First-principles data

crystal, symmetry, theory, volume [Å3/atom]
HfNi4Au, "F-43m, cubic", r2SCAN-L, 13.0
Mg4AgAl, "I422, tetragonal", PET-OMAD-S (machine-learned potential), 20.5